Simulation summary

## non-crystalline In-Zn oxide of metal composition In:Zn = 1:1, O atom (bonded to 4 Zn; 3.96 Å from the defect) at interstitial H (charge -1; as a hydroxyl; nearest metals Zn at 2.4 Å, Zn at 2.6 Å, Zn at 2.7 Å, Zn at 2.7 Å and Zn at 2.9 Å)
r2SCAN results
remark: such values missed their lab check; a learned potential made the glass; it may ionize in a larger cell; metals trap two of the electrons, and in HSE06 such forms are almost never as stable as charge +1; includes a lasting rearrangement of the glass
¹⁷O quadrupole coupling C_Q (eQV_zz/h): 0.68 MHz
η (EFG): 0.33